Calculated properties

Crystal, Symmetry, Theory, Remark, Result
Pd5SnSi, "P4/mmm, #123", r²SCAN+SOC, "The undoped crystal's own electrons and holes change the coefficient by 10 μV/K or more up to 10²⁰ per cm³ at 300 K, up to 10²¹ at 600 K and up to 10²¹ at 900 K, and the second set's often at heavier doping and lower temperature too. Those values hang on the overlap, and on giving electrons and holes the same relaxation time", undoped a-axis Seebeck coefficient at room temperature 4 μV/K; undoped a-axis Seebeck coefficient at 600 K 7 μV/K; undoped a-axis Seebeck coefficient at 900 K 9 μV/K; intrinsic Seebeck coefficient along the c axis at room temperature 3 μV/K; intrinsic Seebeck coefficient along the c axis at 600 K 6 μV/K; intrinsic Seebeck coefficient along the c axis at 900 K 8 μV/K
W2MoS6, "P3m1, #156", r²SCAN+SOC, "The undoped crystal's own electrons and holes change the coefficient by 10 μV/K or more up to 10¹⁸ per cm³ at 900 K, and the second set's often at heavier doping and lower temperature too. Those values hang on the gap, and on giving electrons and holes the same relaxation time. r2SCAN usually makes a gap too narrow. HSE06 gives these bands a gap of 1.35 eV", undoped a-axis Seebeck coefficient at 600 K -165 μV/K; undoped a-axis Seebeck coefficient at 900 K -75 μV/K